Simulation summary

formula  space group  case  method  remark  result
Ti$_3$SiC$_2$  P6$_3$/mmc, No. 194  r2SCAN structure  r2SCAN + Boltzmann transport with a constant mean free path  this method missed its lab check  Hall carrier concentration n$_H$ at 295 K (from the magnitude of the mean R$_H$) 4.39 ×10²² cm⁻³; Hall mobility at 295 K normalized to a 1 nm mean free path 0.946 cm²/(V s)
gaseous tetrakis(ethylmethylamido)hafnium (Hf(NEtMe)4)  -  Hf atom (bonded to 4 N), isolated molecule  PBEsol ΔSCF on r2SCAN+rVV10 geometries  its lab check passed, but lacked some of these elements; less sure for a transition metal in a compound  ΔE$_B$(Hf 4f7/2) relative to Hf bound to 4 Cl in HfCl$_4$(g) -4.03 eV
near-interfacial V_O defect containing 2 added F atoms, a-HfO$_2$ on a-In$_3$GaZn$_2$O$_8$  -  2.9 Å into the amorphous In3GaZn2O8 from interface 1  HSE06 hybrid DFT  one site in one model; shallow levels aren't counted  stable defect charge from VBM to CBM of amorphous In$_3$GaZn$_2$O$_8$ 0.00 e
2H-MoS2  P63/mmc  Ta on Mo's site, 2H polytype, at the measured lattice, charge -1, atom: Mo with 6 S at 2.40 to 2.41 Å, 3.2 Å from the defect  r2SCAN ΔSCF  such values missed their lab check, which had only other elements  ΔBE(Mo 3d) vs. defect-free bulk -0.51 eV; Mo 3d BE shift due to initial-state effects, relative to the perfect lattice -0.50 eV; final-state contribution to the Mo 3d core-level shift relative to the perfect crystal -0.01 eV